Q: What does HSE06 give for a complex of La substituting for Zr and Si substituting for Zr in baddeleyite (zirconium dioxide) (charge 0, spin 1/2, about C1 symmetry, nucleus: Zr with 7 O at 2.08 to 2.27 Å, 2.27 Å from the atom with the most spin) (remark: a lower, rearranged state exists)?
A: The ⁹¹Zr nuclear quadrupole coupling constant (NQCC) is -34.9 MHz, the η is 0.26, the Voronoi spin population of the atom is -0.014 electrons, the s contribution to the site's PAW-sphere spin magnetisation is -0.002 electrons, the p-projected spin magnetization within the atom's PAW sphere is -0.001 electrons and the d-orbital spin population in the atom's PAW sphere is -0.010 electrons.

Task: estimate the r2SCAN+rVV10 on r2SCAN geometries result for Cr interstitial in a-Si$_{3}$N$_{4}$ (Fermi level at mid-gap) (remark: not checked against measurements; a learned potential made the glass; no lower charge was tried; the guest binds to a flaw of the glass in some cells).
Answer: thermodynamically stable charge state 0.00 e

Task: estimate the HSE06 on r2SCAN geometries result for a Zn atom (bonded to 4 O; 3.84 Å from the defect) at an O vacancy (charge 0; the missing O was bonded to 3 Ga; nearest metals Ga at 1.5 Å, Ga at 1.9 Å, Ga at 2.1 Å, Zn at 3.2 Å and Zn at 3.6 Å) in amorphous Ga-Zn oxide (Ga:Zn = 1:1) (remark: such values missed their lab check; a learned potential made the glass; includes a lasting rearrangement of the glass; the sign means little, as η is near 1).
Answer: ⁶⁷Zn quadrupolar coupling constant C_Q -30.2 MHz

Task: estimate the HSE06 on r2SCAN geometries result for an O atom (bonded to 2 In and 2 Zn; 3.87 Å from the defect) at interstitial H (charge -1; as H on metal; nearest metals In at 1.8 Å, In at 2.1 Å, Zn at 2.2 Å, Zn at 2.4 Å and Zn at 3.2 Å) in amorphous 1:1:4 indium-gallium-zinc oxide (remark: such values missed their lab check; a learned potential made the glass; usually not the lowest form at this charge).
Answer: ¹⁷O NMR quadrupolar coupling parameter C_Q 3.05 MHz

Task: estimate the HSE06 ΔSCF on r2SCAN+rVV10 geometries result for a C atom (in a molecule with no bond to the surface; bonded to H, N and 2 C; one of 2 alike) of intact adsorbed SiH3(NiPr2) on α-cristobalite SiO$_{2}$(101) surface with 4.9 single silanol groups per nm² (coverage 0.61 per nm²) (remark: not checked against measurements).
Answer: core-level C 1s binding-energy shift (relative to C bonded to H, N and 2 C in gaseous SiH3(NiPr2)) 0.09 eV

Task: estimate the RPBE on rescaled r2SCAN geometries result for O trapped at a vacancy of Ta in TaSi2 (P6222) (O next to 3 Si, including the vacancy's formation, O taken from O2 gas, removed Ta referred to the pure element) (remark: not checked against measurements).
Answer: energy of solution ΔE$_{sol}$ (ZPE not included) 1.66 eV and zero-point-corrected dissolution energy (zero-point term from r²SCAN) 1.69 eV

Q: What does rev-vdW-DF2 give for SiH$_{2}$I$_{2}$ on CoSi$_{2}$(111), Si-terminated, precovered with iPr-amd (1.3 nm⁻²) (1.49 nm² cell, iPr-amd: N,N'-diisopropylacetamidinate)?
A: The sum of net atomic Bader charges over the adsorbate is -0.05 e, the work function shift upon adsorption is 0.29 eV and the maximum harmonic vibrational wavenumber of the adsorbate is 2164 cm^-1.

Q: What does r2SCAN with HSE06 band edges give for interstitial B in MgZn3Se4 (P-43m) (an ordered alloy) (remark: a lower state may be missing; the host's gap may be too narrow)?
A: The (0/+) thermodynamic transition level above the valence band edge is 2.03 eV, the (0/+) thermodynamic transition level below the conduction band edge is 0.61 eV, the (-/0) thermodynamic transition level above the valence band edge is 2.32 eV and the (-/0) thermodynamic transition level below the conduction band edge is 0.32 eV.

Task: estimate the harmonic transition-state theory on r2SCAN+rVV10//rev-vdW-DF2 result for H atom transfer from adsorbed CH$_{3}$NH$_{2}$ to the Al-terminated NiAl(100) surface, leaving CH$_{2}$NH$_{2}$* (remark: the same calculation in rev-vdW-DF2 missed its lab check on barriers).
Answer: lg(k$_{fwd}$/s⁻¹) at 200 °C 0.9, lg(k$_{fwd}$/s⁻¹) at 300 °C 2.9, lg(k$_{fwd}$/s⁻¹) at 400 °C 4.3, log10 of the backward rate constant in site⁻¹ s⁻¹ at 300 °C and unit coverages -3.3 and log10 of the reactive sticking coefficient at 300 °C -0.6

Task: estimate the r2SCAN+rVV10 result for an F atom (in F5Mo; bonded to Mo, and to W of the surface; one of 2 alike) of reacted MoF6 (split into F5Mo (on O and W) and F (on W)) on W(110)-(2×1)-O (θ = 1/2, 3-fold hollow sites) (coverage 0.88 per nm²) (remark: other products may be lower).
Answer: F-Mo bond distance 2.04 Å, distance from adsorbate F to the bonded surface W atom 2.16 Å and height relative to the topmost heavy atom of the surface before adsorption 1.0 Å

Q: What does r2SCAN give for a Zn atom (bonded to 5 O; to 6 O without the defect; 3.53 Å from the defect) at an O vacancy (charge +2; the missing O was bonded to 1 In, 1 Ga and 2 Zn; nearest metals Zn at 1.9 Å, Zn at 2.2 Å, Ga at 2.4 Å, In at 2.6 Å and Zn at 3.1 Å) in amorphous In-Ga-Zn oxide (In:Ga:Zn = 5:1:6) (remark: such values missed their lab check; a learned potential made the glass)?
A: The ⁶⁷Zn quadrupolar coupling constant C_Q is 21.1 MHz and the quadrupole asymmetry parameter η is 0.20.

Q: What does r2SCAN on HSE06 geometries give for Li substituting for Ga in 3C-gallium(III) phosphide (charge -1, spin 1/2, about C3v symmetry, nucleus: Ga with 4 P at 2.36 to 2.37 Å, 4.39 Å from the atom with the most spin, mean of 3 alike) (remark: the isotropic part lacks core polarization; in a test radical the isotropic part was over 25% off the all-electron value)?
A: The isotropic hf interaction constant a of ⁶⁹Ga is -13.4 MHz and the ⁶⁹Ga anisotropic hyperfine parameter b (A∥ = a + 2b) is -0.45 MHz.

Task: estimate the harmonic transition-state theory on r2SCAN+rVV10//rev-vdW-DF2 result for the reaction Al(C2H5)3Cl* + RuCl(CO)3* → Al(C2H5)2Cl* + Ru(C2H5)Cl(CO)3* on Al/Ru-terminated RuAl(110) (remark: the same calculation in rev-vdW-DF2 missed its lab check on barriers; a bond is so stretched that an adsorbate may be little more than its pieces; a lower path, on which other bonds change too, may exist; the barrier may be far too high, as the path may not begin at the reactant's lowest pose; only an estimate, as no saddle converged; the slab's lower magnetic state isn't used).
Answer: 200 °C forward rate constant per site at unit coverages, log10(k/s⁻¹) -10.3, 300 °C forward rate constant per site at unit coverages, log10(k/s⁻¹) -6.4 and 400 °C forward rate constant per site at unit coverages, log10(k/s⁻¹) -3.7

Task: estimate the r2SCAN result for a Ga atom (bonded to 5 O; 3.54 Å from the defect) at an O vacancy holding one H (charge -1; as H on metal; the missing O was bonded to 3 Ga; nearest metals Ga at 1.4 Å, Ga at 1.9 Å, Ga at 2.0 Å, Ga at 3.2 Å and Ga at 3.5 Å) in amorphous In-Ga oxide (In:Ga = 1:5) (remark: such values missed their lab check; a learned potential made the glass; metals trap two of the electrons, and in HSE06 such forms are almost never as stable as charge +1).
Answer: NQCC C_Q for Ga-71 22.9 MHz and quadrupole asymmetry parameter η 0.09

Q: What does HSE06 ΔSCF give for a Ga atom (bonded to 3 N at 1.86 Å; 2.4 Å from the defect's centre; 3.2 Å into the GaN from the interface at the Ga face (0001) of GaN) at an N vacancy (charge +3; 3.9 Å into the GaN from the interface at the Ga face (0001) of GaN) in a stack of SiO$_{2}$/GaN stack with interfaces on the polar GaN faces (remark: atoms' shifts narrowly missed their lab check; one small model of the interface; an unsure alignment)?
A: The Ga 2p core-level shift relative to the same atom in the defect-free structure is 2.06 eV.

Task: estimate the DD-RSH-CAM result for Li substituting for B in zinc-blende boron phosphide (F-43m).
Answer: nearest-neighbour distance d$_{NN}$ of Li (neighbour: B), charge +1 2.12 Å, magnitude of the Li displacement from its lattice site for defect charge +1 1.64 Å, nearest-neighbour distance d$_{NN}$ of Li (neighbour: P), charge 0 2.08 Å and magnitude of the Li displacement from its lattice site for defect charge 0 0.03 Å